Relaxed structures from a DFT study of Ni at the Σ9 (111)/(-1-15)[1-10] asymmetric tilt grain boundary in fcc Cu

They can include metastable forms and reference structures, such as a clean host or a free molecule. Learned potentials proposed many of the starting structures, and made any amorphous part.

A slab (Cu215Ni), relaxed in r2SCAN with the first 36 atoms held:
216
Lattice="7.5851 0 0 0 13.1378 0 0 0 36.36" pbc="T T F"
Cu 0.634 2.524 16.839
Cu 3.162 2.524 16.839
Cu 5.69 2.524 16.839
Cu 1.898 9.424 17.022
Cu 4.426 9.424 17.022
Cu 6.955 9.424 17.022
Cu 0.634 4.901 17.358
Cu 3.162 4.901 17.358
Cu 5.69 4.901 17.358
Cu 0.634 11.555 17.568
Cu 3.162 11.555 17.568
Cu 5.69 11.555 17.568
Cu 1.898 0.599 17.704
Cu 4.426 0.599 17.704
Cu 6.955 0.599 17.704
Cu 0.634 7.413 17.713
Cu 3.162 7.413 17.713
Cu 5.69 7.413 17.713
Cu 1.898 3.541 19.184
Cu 4.426 3.541 19.184
Cu 6.955 3.541 19.184
Cu 0.634 10.026 19.457
Cu 3.162 10.026 19.457
Cu 5.69 10.026 19.457
Cu 0.634 1.389 19.61
Cu 3.162 1.389 19.61
Cu 5.69 1.389 19.61
Cu 0.634 5.734 19.612
Cu 3.162 5.734 19.612
Cu 5.69 5.734 19.612
Cu 1.898 12.249 19.642
Cu 4.426 12.249 19.642
Cu 6.955 12.249 19.642
Cu 1.898 7.91 19.709
Cu 4.426 7.91 19.709
Cu 6.955 7.91 19.709
Cu 0.651 5.722 6.543
Cu 3.176 5.722 6.544
Cu 5.707 5.726 6.54
Cu 1.915 11.884 6.514
Cu 4.442 11.877 6.518
Cu 6.972 11.878 6.518
Cu 1.913 7.926 6.841
Cu 4.442 7.925 6.812
Cu 6.968 7.925 6.812
Cu 1.916 1.246 7.054
Cu 4.445 1.241 7.053
Cu 6.972 1.242 7.053
Cu 1.913 3.768 7.62
Cu 4.439 3.766 7.615
Cu 6.971 3.765 7.615
Cu 0.659 10.036 7.6
Cu 3.172 10.036 7.601
Cu 5.708 10.033 7.587
Cu 0.651 12.698 8.406
Cu 3.177 12.699 8.406
Cu 5.707 12.7 8.407
Cu 4.442 6.16 8.55
Cu 6.972 6.16 8.55
Cu 1.915 6.173 8.555
Cu 0.649 2.047 9.017
Cu 3.178 2.047 9.017
Cu 5.706 2.048 9.015
Cu 4.434 8.548 9.162
Cu 6.983 8.548 9.162
Ni 1.913 8.552 9.169
Cu 1.912 10.951 9.692
Cu 4.441 10.959 9.692
Cu 6.968 10.959 9.692
Cu 0.648 4.416 9.778
Cu 3.175 4.416 9.778
Cu 5.704 4.415 9.776
Cu 1.911 0.304 10.435
Cu 4.439 0.305 10.435
Cu 6.968 0.305 10.436
Cu 0.652 6.891 10.573
Cu 3.172 6.892 10.573
Cu 5.704 6.884 10.574
Cu 1.909 2.713 11.12
Cu 4.438 2.713 11.118
Cu 6.966 2.713 11.118
Cu 0.651 9.295 11.178
Cu 3.166 9.296 11.176
Cu 5.702 9.296 11.183
Cu 4.434 5.149 11.832
Cu 6.965 5.149 11.832
Cu 1.907 5.15 11.833
Cu 0.641 11.705 11.754
Cu 3.17 11.705 11.754
Cu 5.698 11.704 11.754
Cu 0.642 1.032 12.514
Cu 3.171 1.031 12.514
Cu 5.699 1.032 12.514
Cu 1.907 7.622 12.656
Cu 4.435 7.621 12.655
Cu 6.963 7.621 12.655
Cu 0.641 3.453 13.187
Cu 3.168 3.453 13.186
Cu 5.697 3.453 13.186
Cu 1.903 10.01 13.233
Cu 4.43 10.009 13.23
Cu 6.961 10.01 13.23
Cu 1.901 12.432 13.775
Cu 4.43 12.43 13.775
Cu 6.957 12.431 13.775
Cu 0.639 5.856 13.872
Cu 3.167 5.857 13.872
Cu 5.696 5.857 13.871
Cu 1.903 1.812 14.598
Cu 4.431 1.812 14.597
Cu 6.96 1.812 14.597
Cu 0.639 8.384 14.806
Cu 3.167 8.384 14.806
Cu 5.696 8.385 14.807
Cu 1.901 4.142 15.295
Cu 4.429 4.142 15.294
Cu 6.958 4.143 15.294
Cu 0.631 10.784 15.258
Cu 3.16 10.784 15.258
Cu 5.688 10.784 15.258
Cu 0.637 0.058 15.726
Cu 3.166 0.058 15.726
Cu 5.694 0.058 15.726
Cu 1.9 6.535 15.862
Cu 4.429 6.534 15.862
Cu 6.957 6.534 15.862
Cu 0.64 2.891 21.511
Cu 3.168 2.891 21.511
Cu 5.697 2.891 21.511
Cu 1.904 0.657 21.645
Cu 4.432 0.658 21.645
Cu 6.961 0.658 21.645
Cu 1.903 5.021 21.62
Cu 4.432 5.021 21.62
Cu 6.96 5.021 21.62
Cu 1.905 9.425 21.643
Cu 4.433 9.425 21.642
Cu 6.961 9.425 21.642
Cu 0.639 7.205 21.716
Cu 3.167 7.205 21.716
Cu 5.696 7.205 21.716
Cu 0.64 11.578 21.663
Cu 3.168 11.578 21.663
Cu 5.697 11.578 21.662
Cu 1.913 2.143 23.637
Cu 4.441 2.143 23.637
Cu 6.969 2.143 23.637
Cu 0.647 4.309 23.671
Cu 3.175 4.309 23.671
Cu 5.704 4.309 23.671
Cu 1.91 6.487 23.738
Cu 4.439 6.488 23.738
Cu 6.967 6.487 23.738
Cu 0.648 8.692 23.722
Cu 3.176 8.692 23.722
Cu 5.705 8.693 23.722
Cu 1.911 10.877 23.722
Cu 4.44 10.877 23.722
Cu 6.968 10.877 23.722
Cu 0.647 13.072 23.698
Cu 3.176 13.072 23.698
Cu 5.704 13.072 23.698
Cu 0.647 1.405 25.727
Cu 3.175 1.405 25.727
Cu 5.704 1.405 25.727
Cu 1.911 3.587 25.738
Cu 4.439 3.587 25.738
Cu 6.967 3.587 25.738
Cu 0.647 5.765 25.781
Cu 3.175 5.765 25.781
Cu 5.703 5.765 25.781
Cu 1.911 7.96 25.786
Cu 4.44 7.96 25.786
Cu 6.968 7.96 25.786
Cu 0.646 10.152 25.783
Cu 3.175 10.152 25.783
Cu 5.703 10.152 25.783
Cu 1.91 12.347 25.767
Cu 4.439 12.347 25.767
Cu 6.967 12.347 25.767
Cu 1.921 0.68 27.8
Cu 4.449 0.68 27.8
Cu 6.977 0.68 27.8
Cu 0.655 2.864 27.799
Cu 3.184 2.864 27.799
Cu 5.712 2.864 27.799
Cu 1.92 5.046 27.828
Cu 4.448 5.046 27.828
Cu 6.977 5.046 27.828
Cu 0.656 7.237 27.84
Cu 3.185 7.237 27.841
Cu 5.713 7.237 27.841
Cu 1.92 9.428 27.84
Cu 4.448 9.428 27.84
Cu 6.976 9.428 27.84
Cu 0.656 11.621 27.826
Cu 3.184 11.621 27.827
Cu 5.713 11.621 27.826
Cu 1.924 2.137 29.845
Cu 4.453 2.137 29.845
Cu 6.981 2.137 29.845
Cu 0.659 4.319 29.863
Cu 3.188 4.319 29.863
Cu 5.716 4.319 29.863
Cu 1.924 6.509 29.879
Cu 4.453 6.509 29.879
Cu 6.981 6.509 29.879
Cu 0.66 8.702 29.882
Cu 3.188 8.702 29.882
Cu 5.716 8.702 29.882
Cu 1.924 10.896 29.872
Cu 4.452 10.896 29.872
Cu 6.981 10.896 29.872
Cu 0.661 13.089 29.851
Cu 3.189 13.089 29.851
Cu 5.717 13.089 29.851
